| compound | symmetry | theory | remark | result |
|---|---|---|---|---|
| LaNbO6Sr2 | C2/m | r2SCAN meta-GGA | - | orientationally averaged effective hole mass (harmonic average) 3.110 m_0 |
| CaCdMg2O4 | Cmmm | DFT (PBEsol) | doubtful | orientationally averaged effective hole mass (harmonic average) 0.882 m_0 |
| S6SnTiZr | Cm | r2SCAN+rVV10 | - | orientationally averaged effective hole mass (harmonic average) 0.924 m_0 |
| AlBO4Zn | I-4 | r2SCAN meta-GGA | doubtful | orientationally averaged effective hole mass (harmonic average) 7.701 m_0 |
| Al2Ba2Ga2SSe7 | Cm | rev-vdW-DF2 | doubtful | orientationally averaged effective hole mass (harmonic average) 0.637 m_0 |
| AlInSSe2 | Cc | r2SCAN meta-GGA | - | orientationally averaged effective hole mass (harmonic average) 1.321 m_0; highest Gamma-point phonon wavenumber of the calculated cell 482.8 1/cm |
| HgMgS3Zn | P3m1 | DFT (PBEsol) | - | orientationally averaged effective hole mass (harmonic average) 0.346 m_0; Hill shear modulus 20.04 GPa; E_VRH 54.42 GPa; elastic constant C11 95.36 GPa; elastic constant C12 50.18 GPa |
| ordered GaAs0.8Sb0.2 | Imm2 | v2-sregTM | - | orientationally averaged effective hole mass (harmonic average) 0.107 m_0 |
| barium thioaluminate | I422 | DFT-LDA | - | orientationally averaged effective hole mass (harmonic average) 1.630 m_0 |
| Hg2SiS4 | I-4 | LMBJ | - | orientationally averaged effective hole mass (harmonic average) 1.104 m_0 |
| Cd2Zn5Te7 | R3m | r2SCAN+D3(BJ)-ATM | - | orientationally averaged effective hole mass (harmonic average) 0.309 m_0 |
| Al5As4Sb | I-4m2 | r2SCAN+D3(BJ)-ATM | doubtful | orientationally averaged effective hole mass (harmonic average) 0.282 m_0 |